Computed values

HSE06 run on CsIn(CO3)2 (R-3) finished: formation energy = -1.64 eV per atom
r²SCAN run on CaPdCu2Zn2 (Amm2) finished: formation energy = -0.37 eV per atom